First-principles data

| crystal | system | method | remark | result |
|---|---|---|---|---|
| polar orthorhombic (Pca21) Hf0.5Zr0.5O2 with Sr on 3.12% of the cation sites, compensating vacancies on 1.56% of the O sites and uncompensated vacancies on 1.56% of the O sites | stress-free, one quasi-random Zr16Hf15SrO62 cell, uniform polarization reversal through the tetragonal structure | r2SCAN+rVV10 | - | volume per cation site (at the transition state) 33.82 Å³; computed band gap (at the transition state) 1.57 eV |
| layered hexagonal (held flat) AlN with Ga on 4.17% of the cation sites and Gd on 4.17% of the cation sites | stress-free, one quasi-random Al44Ga2Gd2N48 cell | r2SCAN+rVV10 | - | volume per cation site 20.18 Å³; c/a ratio 1.269 |
| layered hexagonal Al0.75Sc0.25N with its layers held flat and P on 2.08% of the anion sites | cell and ions relaxed to zero stress, single Al36Sc12PN47 SQS cell | r2SCAN+rVV10 | - | volume per cation site 21.57 Å³; c/a ratio 1.265 |
| polar Pca2₁ Hf0.5Zr0.5O2 with anion-site C at 3.12% and charge-compensating O vacancies at 3.12% of the O sites | zero stress, one Hf16Zr16C2O60 SQS supercell, best unconstrained minimum-energy path found for switching 32 f.u. | r2SCAN+rVV10 | - | volume per cation site (at the transition state) 33.84 Å³; computed band gap (at the transition state) 2.66 eV |
| wz-ZnO:Li,In with 25% Li and 25% In as percentages of all cation sites | zero stress, one Zn24Li12In12O48 SQS supercell, best unconstrained minimum-energy path found for switching 48 f.u. | r2SCAN+rVV10 | - | volume per cation site (at the transition state) 23.93 Å³; c/a ratio (at the transition state) 1.368; computed band gap (at the transition state) 0.86 eV |
| wz-AlN:Ca,Ge with 16.7% Ca and 16.7% Ge as percentages of all cation sites | stress-free, one Al32Ca8Ge8N48 SQS, homogeneous ferroelectric reversal along the path through the layered-hexagonal nonpolar reference | r2SCAN+rVV10 | - | volume per cation site (at the transition state) 21.75 Å³; c/a ratio (at the transition state) 1.280; computed band gap (at the transition state) 1.71 eV |
| layered hexagonal (held flat) AlN with Mg on 25% of the cation sites and Hf on 25% of the cation sites, with the dopants confined to every second basal plane | unstrained Al24Mg12Hf12N48 supercell | r2SCAN+rVV10 | - | volume per cation site 22.94 Å³; c/a ratio 1.247 |
| polar orthorhombic (Pca21) ZrO2 with Ce on 12.5% of the cation sites | (001) film at 0% biaxial strain, one quasi-random Zr28Ce4O64 cell, uniform polarization reversal through the tetragonal structure | r2SCAN+rVV10 | - | volume per cation site (at the transition state) 34.88 Å³; computed band gap (at the transition state) 2.49 eV |
| antipolar orthorhombic (Pbca) ZrO2 with La on 6.25% of the cation sites and compensating vacancies on 1.56% of the O sites | clamped to the polar phase's (111) plane at +3% biaxial strain, in its own lowest orientation, one quasi-random Zr30La2O63 cell | r2SCAN+rVV10 | - | volume per cation site 35.49 Å³; mean in-plane stress (positive if tensile) 8.0 GPa |
| polar orthorhombic ZrO2 (space group 29) with cation-site Nd at 6.25% and compensating O vacancies on 1.56% of the O sublattice | uniform switching through the tetragonal structure, (111) film, ε_biax = 0%, one quasirandom Zr30Nd2O63 cell | r2SCAN+rVV10 | 4f levels left out | volume per cation site (at the transition state) 34.53 Å³; computed band gap (at the transition state) 3.87 eV |
| HfO2 (Pca2₁) doped with Sn at 6.25% of the cation sublattice | uniform cation-plane-crossing switching path through Pbcm (oxygen crosses), (001) film, ε_biax = 0%, one quasirandom Hf30Sn2O64 cell | r2SCAN+rVV10 | - | volume per cation site (at the transition state) 32.29 Å³; computed band gap (at the transition state) 4.49 eV |
| wz-AlN:Be,Sn with 4.17% Be and 4.17% Sn as percentages of all cation sites | stress-free, one Al44Be2Sn2N48 SQS, homogeneous ferroelectric reversal along the path through the layered-hexagonal nonpolar reference | r2SCAN+rVV10 | - | volume per cation site (at the transition state) 19.69 Å³; c/a ratio (at the transition state) 1.287; computed band gap (at the transition state) 3.29 eV |
| wz-AlN:Zn,Hf with 16.7% Zn and 16.7% Hf as percentages of all cation sites | biaxially strained (-1%) (0001) film, single Al32Zn8Hf8N48 SQS, coherent polarization reversal through the layered hexagonal phase | r2SCAN+rVV10 | - | volume per cation site (at the transition state) 20.51 Å³; c/a ratio (at the transition state) 1.471; computed band gap (at the transition state) 1.46 eV |
| tetragonal (P42/nmc) ZrO2 with Gd on 12.5% of the cation sites and compensating vacancies on 3.12% of the O sites | clamped to the polar phase's (001) plane at +2% biaxial strain, in its own lowest orientation, one quasi-random Zr28Gd4O62 cell | r2SCAN+rVV10 | the tetragonal cell is distorted, and is tetragonal only on average | volume per cation site 35.86 Å³; mean in-plane stress (positive if tensile) 4.9 GPa |
| polar orthorhombic (Pca21) ZrO2 with uncompensated vacancies on 1.56% of the O sites | (111) film at +2% biaxial strain, Zr32O63 cell, uniform polarization reversal with the polar and spacer layers swapping roles | r2SCAN+rVV10 | - | volume per cation site (at the transition state) 34.47 Å³; computed band gap (at the transition state) 1.60 eV |
| rs-AlN with 4.17 cation% Sr and 4.17 cation% Hf | cell and ions relaxed to zero stress, single Al44Sr2Hf2N48 SQS cell | r2SCAN+rVV10 | - | volume per cation site 17.60 Å³ |